Computed values

Al2TaNbTe8, sheet by DFT-PBE (remark: doubtful: it includes the strain energy of another functional's geometry) → mixing enthalpy ΔH_mix with respect to AlNbTe4 and AlTaTe4 in the same 2D structure -0.533 meV atom⁻¹